First-principles data

[BLYP] KAuS2 (Pmmm): calculated E_gap = 0.28 eV
[r2SCAN meta-GGA] rock-salt ZrN, -0.8% biaxial strain in the (111) plane: D(E) averaged from about 0.2 eV below to about 0.2 eV above E_F = 0.320 states/eV per atom, average Fermi velocity = 10.45 10⁵ m/s, elastic strain energy = 2.043 meV atom⁻¹, average of the two in-plane principal stresses (tension taken as positive) = -3.546 GPa
[DFT (PBEsol)] Ti₃AlB (Pm3̄m): volume per atom = 15.1 Å^3/atom
[HSE06 hybrid DFT] HfTaInAl (P4mm) (remark: doubtful): average Fermi velocity = 5.128 10⁵ m/s
[r2SCAN+D3(BJ)] AuNCO (Cmcm): volume per atom = 15.3 Å^3/atom
[HSE06+D3] SiBr2Cl (C2/m), at 1 GPa: calculated minimum direct energy gap = 5.459 eV
[HSE06+D3] LaH₂Br (R3̄m): lowest Γ-point phonon frequency excluding acoustic modes (imaginary reported as negative) = 40.54 cm-1
[AM05] Rb₂HfBrI₅ (I4mm) (remark: doubtful): hole conductivity effective mass (directional harmonic mean) = 0.781 mₑ
[PET-OMat-S (machine-learned potential)] YTiRh₂ (P4/mmm): volume per atom = 17.5 Å^3/atom
[DFT-LDA] SrMg₄S₂O₃ (Cm) (remark: doubtful: it includes the strain energy of another functional's geometry): heat of formation = -2.34 eV per atom
[rev-vdW-DF2] RhBr₃ (C2/m): volume per atom = 26.5 Å^3/atom
[AM05] LiAlSe2 (I-42d): volume per atom = 23.3 Å^3/atom